Relaxed structures from a DFT study of an O vacancy holding one H in amorphous In-Si oxide (In:Si = 14:1)

They can include metastable forms and reference structures, such as a clean host or a free molecule. Learned potentials proposed many of the starting structures, and made any amorphous part.

A periodic cell (HIn56O91Si4, charge +1), relaxed in HSE06:
152
Lattice="12.6699 0 0 0 12.6699 0 0 0 12.6699" pbc="T T T"
In 10.723 3.812 0.028
O 6.101 9.74 0.014
O 10.806 1.681 0.091
O 8.713 10.807 0.145
In 1.526 3.852 0.24
In 2.916 7.637 0.196
In 5.009 4.619 0.29
O 8.292 7.058 0.536
O 12.403 4.872 0.687
O 3.206 10.012 0.837
O 7.884 1.716 0.91
O 6.898 4.285 0.907
In 7.967 9.018 0.978
O 4.063 6.18 1.204
O 12.43 9.906 1.218
O 4.775 2.595 1.257
In 10.639 11.148 1.398
In 1.436 11.001 1.77
O 12.555 12.539 1.803
O 9.692 4.124 1.863
O 1.678 7.388 1.891
In 12.341 7.957 1.856
In 4.985 9.987 1.908
O 1.552 2.809 2.008
In 8.052 5.506 1.98
In 9.757 1.735 2.177
In 6.65 2.64 2.34
O 9.655 9.51 2.373
O 2.594 0.274 2.592
O 10.943 6.694 2.572
O 6.903 9.725 2.643
O 9.561 12.374 2.603
In 3.373 2.366 2.795
O 11.472 2.57 3.138
In 11.416 4.722 3.14
In 3.201 6.443 3.056
In 0.465 1.331 3.223
O 4.487 8.251 3.159
O 4.891 11.713 3.151
O 7.837 7.005 3.301
O 2.548 10.573 3.549
Si 3.382 11.979 3.64
O 6.926 4.294 3.654
O 3.518 4.426 3.677
In 9.666 7.852 3.725
In 8.416 10.879 3.684
O 8.362 1.983 3.775
O 5.201 2.051 3.824
O 12.632 9.021 3.788
O 0.476 5.5 4.134
In 6.453 8.188 4.259
O 1.865 2.12 4.712
O 0.475 12.377 4.672
O 10.049 5.187 4.817
In 3.374 9.099 4.823
In 8.625 3.729 4.913
O 8.309 9.126 4.916
O 7.333 12.205 4.889
In 5.228 3.95 4.957
In 5.552 0.455 5.133
In 1.734 4.161 5.068
O 2.677 7.099 5.072
In 0.428 7.454 5.068
In 12.235 10.618 5.1
O 10.067 11.355 5.223
O 3.51 12.521 5.172
O 10.796 8.001 5.431
In 9.034 0.599 5.506
O 5.312 9.416 5.466
O 5.704 6.437 5.551
O 9.906 2.39 6.02
O 1.492 9.492 5.953
In 1.597 0.509 6.233
O 7.008 4.243 6.312
O 3.493 4.558 6.314
O 5.143 2.171 6.449
In 9.66 9.586 6.482
In 10.343 6.297 6.623
Si 6.741 5.828 6.703
O 0.56 3.742 6.787
O 8.118 6.62 6.92
In 3.912 6.625 6.951
O 12.647 6.887 6.985
O 11.687 10.258 7.152
O 7.881 0.818 7.319
In 11.458 2.664 7.333
O 12.425 0.738 7.359
O 3.544 8.799 7.378
Si 2.194 9.735 7.406
In 5.73 10.057 7.39
O 2.366 11.342 7.553
In 3.465 3.041 7.703
O 8.114 10.05 7.753
H 5.769 0.07 7.92
O 2.544 1.237 8.007
In 6.58 2.381 7.966
O 10.941 4.811 7.958
O 5.756 5.904 7.989
O 10.077 7.957 8.017
In 0.563 5.265 8.232
In 12.036 8.424 8.469
In 11.827 11.802 8.606
In 7.829 11.939 8.647
O 2.751 6.193 8.654
O 1.335 9.23 8.684
O 5.661 0.524 8.774
In 8.127 7.958 8.812
O 6.133 8.522 8.861
In 3.726 12.294 8.881
O 7.792 3.598 8.98
O 4.855 3.472 9.127
O 1.845 3.687 9.209
O 10.769 2.567 9.351
O 9.836 12.105 9.398
In 9.639 4.34 9.575
O 0.207 6.798 9.643
In 6.481 4.939 9.795
In 1.363 1.746 9.882
In 2.295 7.836 9.88
O 11.595 9.969 9.909
O 8.325 6.083 9.963
O 4.037 10.667 10.133
O 12.461 0.375 10.198
In 3.342 4.805 10.27
O 7.258 10.932 10.349
O 3.111 0.667 10.683
In 10.272 1.114 10.684
O 8.841 8.659 10.699
In 5.58 9.301 10.666
In 9.604 10.525 10.839
O 5.113 5.551 11.108
O 3.934 8.067 11.111
O 8.206 0.817 11.239
O 10.773 5.296 11.171
O 6.332 2.645 11.474
O 8.958 3.3 11.569
In 9.533 6.959 11.595
O 1.958 5.698 11.745
In 12.636 6.379 11.69
O 1.277 8.351 11.668
In 12.583 9.882 11.749
O 0.723 2.322 11.779
In 4.535 1.738 11.921
O 3.397 3.481 11.939
In 3.366 11.418 11.9
Si 7.798 2.243 12.005
O 11.132 11.538 12.068
In 7.021 11.857 12.175
O 1.337 11.532 12.297
O 11.36 7.871 12.416
In 12.646 0.512 12.45
O 5.101 12.491 12.534

A periodic cell (HIn56O91Si4, charge +1), relaxed in r2SCAN:
152
Lattice="12.6699 0 0 0 12.6699 0 0 0 12.6699" pbc="T T T"
In 10.818 3.8 -0.001
O 10.8 1.665 0.103
In 2.95 7.566 0.117
O 6.129 9.694 0.121
In 1.612 3.767 0.204
O 8.694 10.828 0.236
In 5.03 4.493 0.3
O 8.302 7.06 0.518
O 12.479 4.862 0.699
O 3.259 10.172 0.759
O 7.87 1.714 0.919
O 6.983 4.262 0.884
In 7.974 8.995 1.094
O 4.099 6.157 1.185
O 12.438 9.924 1.188
In 10.641 11.174 1.407
O 4.817 2.718 1.461
In 1.469 11.018 1.682
O 9.74 4.109 1.835
O 1.688 7.468 1.831
O 12.559 12.534 1.755
In 12.323 7.985 1.856
In 4.964 10.011 1.928
O 1.553 2.814 2.013
In 8.099 5.52 1.96
In 9.758 1.766 2.18
In 6.661 2.655 2.414
O 9.684 9.519 2.442
O 10.91 6.701 2.538
O 2.576 0.285 2.584
O 6.874 9.773 2.733
O 9.59 12.404 2.66
In 3.378 2.364 2.86
In 3.147 6.496 3.003
In 11.438 4.727 3.097
In 0.464 1.325 3.176
O 11.471 2.573 3.186
O 7.792 7.119 3.187
O 4.469 8.274 3.177
O 4.898 11.772 3.174
O 2.563 10.56 3.487
O 6.996 4.418 3.627
O 3.433 4.509 3.644
Si 3.363 11.986 3.628
In 8.425 10.882 3.718
O 8.325 2.012 3.775
In 9.652 7.816 3.773
O 0.007 9.027 3.783
O 5.191 2.191 4.095
O 0.47 5.543 4.109
In 6.427 8.201 4.302
O 0.436 12.348 4.612
O 1.864 2.127 4.681
In 5.211 4.242 4.79
O 10.005 5.252 4.779
In 3.309 9.117 4.813
In 8.599 3.75 4.948
O 7.312 12.199 4.902
In 1.718 4.178 5.047
O 8.277 9.091 4.985
O 2.675 7.1 5.11
In 0.419 7.469 5.095
In 12.162 10.607 5.084
In 5.522 0.43 5.202
O 3.448 12.485 5.17
O 10.029 11.346 5.254
In 9.01 0.608 5.524
O 10.812 8.038 5.453
O 5.718 6.354 5.602
O 5.214 9.257 5.622
O 9.876 2.42 6.021
O 1.517 9.505 6.012
In 1.523 0.498 6.181
O 6.854 4.08 6.31
O 3.542 4.538 6.288
In 10.348 6.29 6.619
In 9.586 9.616 6.553
O 0.566 3.74 6.766
Si 6.704 5.667 6.796
O 4.925 1.562 6.916
O 8.104 6.431 6.983
In 3.917 6.65 6.979
O 12.633 6.886 7.007
O 11.643 10.231 7.15
O 12.32 0.692 7.298
O 7.878 0.784 7.322
In 11.45 2.654 7.323
Si 2.184 9.796 7.481
In 5.679 10.012 7.508
O 3.477 8.777 7.648
O 2.451 11.388 7.552
In 3.39 3.063 7.69
O 7.996 10.068 7.813
O 2.387 1.298 7.908
O 10.952 4.801 7.953
O 10.025 7.942 8.016
In 6.551 2.217 8.086
O 5.706 5.772 8.065
In 0.546 5.246 8.255
In 4.055 12.559 8.364
In 12.006 8.422 8.477
In 11.722 11.781 8.598
O 2.743 6.158 8.652
O 1.246 9.38 8.749
In 7.647 12 8.749
In 8.096 7.869 8.819
O 7.772 3.607 8.903
O 6.104 8.422 8.912
O 1.804 3.69 9.223
O 10.766 2.555 9.345
O 4.755 3.297 9.257
O 5.835 0.599 9.386
O 9.734 12.098 9.402
In 9.637 4.323 9.572
O 0.229 6.819 9.641
In 1.318 1.674 9.793
In 2.313 7.886 9.787
In 6.503 4.847 9.931
O 11.473 9.929 9.911
O 8.328 6.032 10.008
O 12.382 0.352 10.166
O 4.504 10.825 10.168
H 5.238 11.473 10.19
In 3.323 4.795 10.296
O 3.095 0.56 10.36
O 7.273 10.907 10.484
In 10.228 1.096 10.676
O 8.721 8.624 10.729
In 5.777 9.135 10.812
In 9.512 10.508 10.864
In 4.742 1.751 11.031
O 10.838 5.304 11.144
O 5.085 5.586 11.142
O 3.921 8.195 11.065
O 8.162 0.911 11.244
O 6.414 2.902 11.463
O 9.021 3.346 11.577
In 9.562 6.952 11.597
O 1.29 8.332 11.63
O 0.705 2.311 11.71
In 0.01 6.384 11.702
In 12.561 9.864 11.707
O 2.006 5.665 11.779
In 3.393 11.597 11.813
O 3.485 3.33 11.87
Si 7.823 2.347 12.05
O 11.095 11.53 12.05
O 1.338 11.539 12.181
O 5.127 0.046 12.35
In 7.043 11.969 12.283
In 12.622 0.499 12.399
O 11.367 7.89 12.403

A periodic cell (HIn56O91Si4, charge +1), relaxed in HSE06:
152
Lattice="12.6699 0 0 0 12.6699 0 0 0 12.6699" pbc="T T T"
In 10.78 3.82 0.022
O 10.81 1.683 0.061
In 2.928 7.397 0.078
O 6.113 9.674 0.114
In 1.613 3.713 0.173
O 8.678 10.866 0.217
In 5.045 4.454 0.274
O 12.502 4.821 0.592
O 8.323 7.108 0.561
O 3.292 10.341 0.798
O 7.899 1.764 0.94
O 6.984 4.291 0.892
In 7.968 9.051 1.061
O 4.104 6.093 1.191
O 12.479 9.922 1.22
In 10.668 11.171 1.418
O 4.83 2.726 1.483
In 1.488 11.066 1.67
O 12.579 12.554 1.734
O 1.716 7.425 1.825
O 9.74 4.164 1.852
In 12.37 7.978 1.863
In 4.967 10.033 1.932
O 1.575 2.812 2.002
In 8.074 5.546 1.975
In 9.754 1.766 2.187
In 6.666 2.677 2.418
O 9.671 9.549 2.417
O 2.581 0.3 2.617
O 10.964 6.717 2.59
O 9.608 12.406 2.642
O 6.881 9.793 2.711
In 3.383 2.378 2.862
In 3.187 6.499 3.007
O 11.47 2.58 3.148
In 0.467 1.342 3.158
In 11.38 4.731 3.189
O 4.482 8.285 3.166
O 4.887 11.771 3.224
O 7.819 7.094 3.261
O 2.549 10.566 3.509
O 6.979 4.415 3.633
O 3.427 4.52 3.671
In 9.669 7.871 3.74
In 8.424 10.917 3.708
Si 3.348 11.986 3.657
O 8.325 2.028 3.765
O 12.636 9.009 3.821
O 5.176 2.205 4.104
O 0.44 5.52 4.154
In 6.447 8.235 4.289
O 0.415 12.365 4.618
O 1.83 2.139 4.68
In 5.207 4.248 4.796
O 9.995 5.2 4.829
In 3.325 9.115 4.813
O 8.287 9.142 4.948
O 7.318 12.243 4.889
In 8.569 3.736 4.96
In 1.708 4.173 5.061
O 2.675 7.105 5.092
In 0.409 7.452 5.102
In 12.185 10.613 5.101
In 5.51 0.435 5.176
O 3.433 12.501 5.193
O 10.033 11.358 5.257
O 10.764 8.014 5.46
In 9.014 0.597 5.556
O 5.689 6.369 5.599
O 5.236 9.295 5.588
O 9.863 2.406 6.017
O 1.53 9.5 6.003
In 1.499 0.522 6.173
O 6.854 4.119 6.301
O 3.526 4.513 6.298
In 9.59 9.61 6.531
In 10.312 6.298 6.63
O 0.516 3.752 6.761
Si 6.686 5.699 6.785
O 4.979 1.552 6.918
O 8.076 6.471 6.993
In 3.886 6.627 6.968
O 12.625 6.895 7.011
O 11.641 10.241 7.151
O 12.321 0.709 7.317
In 11.422 2.663 7.326
O 7.924 0.764 7.368
Si 2.202 9.769 7.47
In 5.653 9.99 7.506
O 3.507 8.761 7.585
O 2.446 11.356 7.582
In 3.434 3.025 7.68
O 8.003 10.047 7.789
O 2.417 1.276 7.878
O 10.92 4.821 7.96
O 5.681 5.789 8.049
O 10.027 7.957 8.018
In 6.583 2.179 8.123
In 0.531 5.242 8.24
In 4.081 12.521 8.329
In 12.002 8.422 8.479
O 2.727 6.146 8.648
In 11.717 11.785 8.603
O 1.275 9.302 8.723
In 7.654 11.948 8.736
In 8.112 7.911 8.843
O 7.748 3.624 8.91
O 6.122 8.442 8.949
O 4.764 3.283 9.249
O 1.813 3.657 9.188
O 10.716 2.581 9.325
O 5.845 0.578 9.384
O 9.741 12.096 9.428
In 9.611 4.353 9.577
O 0.206 6.789 9.638
In 1.342 1.64 9.766
In 2.279 7.837 9.808
In 6.488 4.893 9.893
O 11.527 9.938 9.917
O 8.302 6.062 10.017
O 12.357 0.376 10.146
O 4.489 10.81 10.212
H 5.224 11.449 10.196
O 3.122 0.555 10.323
In 3.315 4.746 10.271
O 7.286 10.886 10.47
In 10.208 1.136 10.655
O 8.809 8.637 10.728
In 5.71 9.123 10.828
In 9.546 10.523 10.879
In 4.761 1.746 10.999
O 5.061 5.552 11.123
O 3.885 8.152 11.08
O 10.786 5.322 11.156
O 8.166 0.934 11.267
O 6.407 2.9 11.49
O 9.011 3.364 11.58
In 9.558 6.965 11.629
O 1.281 8.28 11.647
O 0.788 2.227 11.694
O 2.002 5.625 11.735
In 12.656 6.351 11.688
In 12.582 9.832 11.733
In 3.386 11.652 11.811
O 3.498 3.308 11.86
Si 7.823 2.368 12.068
O 1.329 11.527 12.148
O 11.117 11.48 12.076
In 7.038 11.977 12.222
O 5.147 0.069 12.324
In 12.604 0.475 12.364
O 11.39 7.866 12.438

A periodic cell (HIn56O91Si4, charge +1), relaxed in r2SCAN:
152
Lattice="12.6699 0 0 0 12.6699 0 0 0 12.6699" pbc="T T T"
O 8.75 10.885 0.003
O 10.808 1.691 0.129
In 10.791 3.814 0.062
In 2.903 7.725 0.23
In 1.543 3.891 0.297
In 5.035 4.611 0.372
O 8.325 7.029 0.687
O 3.22 9.98 0.746
O 12.418 4.911 0.823
In 8.021 9.055 0.787
O 7.892 1.73 0.946
O 6.914 4.287 1.031
O 3.953 6.141 1.193
O 12.416 9.953 1.194
O 4.797 2.563 1.271
In 10.611 11.209 1.32
In 1.448 11.045 1.716
In 12.274 7.998 1.84
In 5.009 9.918 1.832
O 12.546 12.57 1.762
O 9.732 4.121 1.911
O 1.65 7.505 1.948
O 1.585 2.794 2.023
In 8.085 5.501 2.111
In 9.792 1.769 2.182
O 9.644 9.543 2.329
In 6.646 2.568 2.433
O 2.614 0.247 2.554
O 6.932 9.594 2.553
O 9.544 12.395 2.595
O 10.934 6.722 2.668
In 3.412 2.301 2.83
O 4.906 11.623 3.025
In 11.494 4.734 3.123
In 3.104 6.373 3.058
O 4.482 8.167 3.104
In 0.481 1.321 3.205
O 11.499 2.573 3.207
O 2.523 10.56 3.477
O 7.917 6.88 3.587
In 8.329 10.903 3.6
Si 3.439 11.938 3.577
O 6.906 4.263 3.739
O 3.537 4.384 3.703
O 8.417 2.026 3.787
In 9.686 7.945 3.794
O 12.432 8.974 3.834
O 5.211 1.937 3.921
O 0.604 5.508 4.079
In 6.437 8.165 4.228
O 0.465 12.356 4.626
O 1.907 2.083 4.696
In 3.325 9.075 4.702
O 7.287 12.267 4.776
In 8.67 3.776 4.939
O 10.18 5.147 4.897
O 8.233 9.222 4.94
In 5.224 3.862 4.998
In 1.77 4.12 5.103
O 2.699 7.083 5.109
In 0.449 7.442 5.061
In 12.174 10.637 5.099
O 3.512 12.439 5.123
O 10.024 11.393 5.243
O 5.244 9.518 5.309
In 8.991 0.631 5.435
In 5.523 0.344 5.511
O 5.733 6.547 5.719
O 10.628 8.058 5.651
O 1.479 9.458 5.89
O 9.811 2.392 6.14
In 1.591 0.506 6.193
O 7.034 4.257 6.373
O 3.537 4.556 6.356
O 5.118 2.206 6.524
In 9.568 9.699 6.508
In 10.36 6.242 6.716
O 0.636 3.684 6.823
Si 6.749 5.83 6.839
H 7.276 10.646 6.896
In 3.936 6.609 6.958
O 8.133 6.621 7.047
O 12.655 6.847 6.955
O 11.681 10.233 7.152
O 12.386 0.718 7.284
O 7.728 0.792 7.251
Si 2.137 9.785 7.347
In 5.579 9.883 7.285
In 11.459 2.627 7.369
O 3.569 8.944 7.384
O 2.213 11.393 7.499
O 5.29 11.995 7.532
In 3.538 3.084 7.812
In 6.713 2.491 7.851
O 2.513 1.297 7.968
O 11.047 4.697 7.981
O 5.774 5.773 8.132
In 0.587 5.249 8.237
O 8.9 9.854 8.436
In 7.758 11.764 8.406
O 10.227 7.4 8.507
In 12.001 8.394 8.455
O 1.297 9.236 8.616
In 11.805 11.816 8.58
O 2.822 6.264 8.672
O 6.216 8.566 8.779
In 3.677 12.333 8.761
O 7.944 3.536 9.02
In 8.212 7.825 8.954
O 5.06 3.143 9.196
O 1.958 3.756 9.255
O 9.791 12.191 9.336
O 10.876 2.545 9.465
In 9.746 4.348 9.628
O 0.331 6.805 9.643
In 1.369 1.794 9.859
In 2.308 7.942 9.865
O 11.569 9.953 9.898
In 6.536 4.712 9.968
O 3.979 10.647 10.001
O 8.301 5.985 10.133
O 12.57 0.336 10.155
O 7.051 11.048 10.203
In 3.313 4.972 10.38
O 3.17 0.706 10.592
In 5.589 9.329 10.603
In 9.543 10.433 10.589
In 10.241 1.055 10.72
O 8.595 8.63 11.003
O 3.964 8.059 11.101
O 8.156 0.919 11.238
O 10.866 5.302 11.211
O 5.143 5.542 11.158
O 6.37 2.818 11.544
O 8.981 3.387 11.653
In 12.649 6.449 11.686
In 9.515 6.888 11.694
O 1.269 8.424 11.662
In 12.574 9.975 11.723
O 0.703 2.409 11.757
O 1.942 5.755 11.838
In 3.403 11.438 11.815
In 4.56 1.806 11.855
O 3.399 3.522 11.952
O 11.141 11.641 11.989
Si 7.824 2.326 12.071
In 7.04 11.921 12.092
O 1.382 11.585 12.267
In 12.668 0.564 12.415
O 11.326 7.887 12.438
O 5.107 12.548 12.439
O 6.112 9.807 12.606

A periodic cell (HIn56O91Si4, charge +1), relaxed in HSE06:
152
Lattice="12.6699 0 0 0 12.6699 0 0 0 12.6699" pbc="T T T"
O 10.792 1.677 0.074
In 10.745 3.813 0.073
In 2.922 7.699 0.22
In 1.527 3.837 0.288
In 5.036 4.596 0.34
O 8.341 7.066 0.675
O 3.229 9.974 0.738
O 12.41 4.868 0.76
In 8.015 9.081 0.797
O 7.893 1.773 0.981
O 6.893 4.316 1.053
O 4.01 6.156 1.178
O 12.458 9.92 1.243
O 4.795 2.571 1.294
In 10.638 11.18 1.354
In 1.462 11.062 1.7
O 12.549 12.569 1.738
In 5.011 9.938 1.815
O 9.718 4.154 1.913
O 1.685 7.45 1.948
In 12.328 7.969 1.869
O 1.593 2.804 2.044
In 8.076 5.533 2.094
In 9.771 1.755 2.193
O 9.638 9.557 2.336
O 2.607 0.248 2.55
In 6.637 2.599 2.45
O 6.931 9.645 2.542
O 9.544 12.385 2.574
O 10.957 6.732 2.686
In 3.408 2.308 2.838
In 3.183 6.378 3.044
O 4.885 11.617 3.031
O 4.504 8.187 3.099
In 0.472 1.319 3.187
O 11.489 2.57 3.151
In 11.452 4.734 3.159
O 7.919 6.924 3.547
O 2.513 10.559 3.473
In 8.322 10.938 3.611
Si 3.419 11.938 3.575
O 3.538 4.395 3.715
O 8.418 2.029 3.802
O 6.902 4.268 3.759
In 9.694 7.967 3.783
O 5.194 1.952 3.923
O 12.435 8.945 3.878
O 0.556 5.478 4.123
In 6.452 8.2 4.216
O 0.442 12.357 4.631
O 1.867 2.082 4.699
In 3.342 9.08 4.692
O 7.277 12.297 4.804
O 10.148 5.145 4.904
O 8.23 9.257 4.923
In 8.652 3.773 4.951
In 5.226 3.858 5.009
In 1.766 4.112 5.099
O 2.721 7.082 5.085
In 0.495 7.417 5.064
In 12.196 10.624 5.118
O 3.489 12.453 5.111
O 5.248 9.516 5.311
O 10.017 11.418 5.255
In 5.49 0.343 5.499
In 8.973 0.638 5.485
O 5.736 6.566 5.706
O 10.578 8.077 5.653
O 1.515 9.444 5.884
O 9.809 2.398 6.141
In 1.563 0.509 6.195
O 7.029 4.281 6.379
O 3.539 4.531 6.354
O 5.162 2.199 6.521
In 9.562 9.725 6.496
In 10.349 6.268 6.703
O 0.617 3.706 6.819
Si 6.75 5.858 6.824
O 12.647 6.864 6.947
H 7.289 10.667 6.913
In 3.937 6.593 6.95
O 8.13 6.641 7.052
O 11.693 10.259 7.157
O 12.376 0.738 7.298
O 7.787 0.793 7.347
Si 2.161 9.763 7.346
In 5.6 9.89 7.274
In 11.451 2.647 7.366
O 3.596 8.935 7.377
O 2.201 11.37 7.506
O 5.255 11.983 7.486
In 3.557 3.058 7.803
In 6.732 2.487 7.87
O 2.53 1.278 7.951
O 11.03 4.723 7.962
O 5.764 5.819 8.108
In 0.579 5.257 8.218
In 12.008 8.403 8.448
O 8.948 9.897 8.437
In 7.787 11.743 8.45
O 10.236 7.425 8.487
O 1.323 9.174 8.593
In 11.81 11.832 8.597
O 2.813 6.233 8.656
In 3.677 12.301 8.743
O 6.252 8.599 8.782
O 7.931 3.583 9.025
In 8.244 7.877 8.958
O 5.088 3.178 9.152
O 1.968 3.715 9.238
O 10.838 2.591 9.438
O 9.811 12.202 9.424
In 9.731 4.407 9.603
O 0.32 6.772 9.645
In 1.414 1.761 9.873
In 6.521 4.782 9.912
In 2.3 7.891 9.862
O 11.643 9.952 9.903
O 3.931 10.632 9.999
O 12.581 0.343 10.144
O 8.293 6.034 10.131
O 6.911 11.083 10.167
In 3.29 4.92 10.376
O 3.214 0.693 10.572
In 5.546 9.333 10.581
In 10.138 1.171 10.695
In 9.662 10.451 10.653
O 8.683 8.67 10.98
O 5.112 5.509 11.128
O 3.955 8.043 11.083
O 10.819 5.305 11.222
O 8.095 0.919 11.271
O 6.329 2.814 11.585
O 8.962 3.351 11.644
In 12.65 6.394 11.686
In 9.532 6.921 11.696
O 1.291 8.367 11.665
O 0.759 2.326 11.772
O 1.939 5.701 11.831
In 12.603 9.897 11.762
In 3.39 11.43 11.804
In 4.551 1.773 11.912
O 3.399 3.49 11.964
O 11.171 11.514 12.033
Si 7.783 2.33 12.1
In 7.01 11.883 12.058
O 1.38 11.558 12.26
In 12.62 0.51 12.364
O 11.377 7.861 12.452
O 5.088 12.515 12.467
O 6.107 9.777 12.587
O 8.726 10.896 12.664
